Computed values

RuTcSi (#107)
functional: DFT-PBEsol
density: 9.76 g/cm³
energy above competing phases: 67 meV/atom
states at Fermi level: 0.71 per eV per atom

CsGeH3 (P21/m), (111) surface
functional: r2SCAN+rVV10
surface energy: 0.23 J/m²

AgSbTe₃ (#160)
functional: r2SCAN+D4
density: 7.20 g/cm³
energy above competing phases: 64 meV/atom
states at Fermi level: 0.66 per eV per atom

TiAl3-type Ni₃Ta
functional: DFT-r2SCAN
bulk modulus: 244 GPa

Al₂CuAsSe₂ (#119)
functional: HSE06 with independent particles, at long wavelengths
long-wave birefringence by independent particles on HSE06's bands: 0.027
long-wave refractive index by independent particles on HSE06's bands: 2.56

villiaumite (NaF)
functional: DFT-HSE06
theoretical band gap: 8.64 eV
expt.: band gap 11.5 eV (approximate value)

TaLiO₂ (#166)
functional: r2SCAN+rVV10
density: 9.78 g/cm³
energy above competing phases: 259 meV/atom
cohesive energy: 6.29 eV/atom
states at Fermi level: 0.19 per eV per atom

Te₇Se₂ (#13)
functional: DFT-HSE06
theoretical least direct gap: 1.32 eV

AlCsO₂(1 1 0) slab (#227)
functional: DFT-r2SCAN
surface energy: 1.05 J/m²

Al2Zr5O13 (P2/m)
functional: r2SCANh
static dielectric constant: 13.1

AlTi₃Mg₂B₁₂ (#191)
functional: DFT-r2SCAN
volume: 8.8 Å³ per atom

CoAsTe (#61)
functional: r2SCAN+rVV10
shear modulus: 91 GPa
Young's modulus: 218 GPa